PBEsol+DMFT gives Rh₂ZnIn (space group P4/mmm, #123) a largest lasting moment of a d shell in the paramagnet of 0.045 μB, a largest instantaneous moment of a d shell of 1.111 μB and a mass enhancement of the quasiparticles of 1.146.
PBEsol+DMFT predicts that ScRhAu₂ (space group P4/mmm, #123) has a largest lasting moment of a d shell in the paramagnet of 0.010 μB, a largest instantaneous moment of a d shell of 1.144 μB and a mass enhancement of the quasiparticles of 1.010.
PBEsol+DMFT predicts that TiCu₃ (space group Pm-3m, #221) (cell parameters taken from TiPd₃) has a largest lasting moment of a d shell in the paramagnet of 0.981 μB, a largest instantaneous moment of a d shell of 1.852 μB and a mass enhancement of the quasiparticles of 1.605.
PBEsol+DMFT gives NbP2 (space group C2/m) (+3.6% uniaxial strain along [010]) a largest lasting moment of a d shell in the paramagnet of 0.047 μB, a largest instantaneous moment of a d shell of 1.697 μB and a mass enhancement of the quasiparticles of 1.033.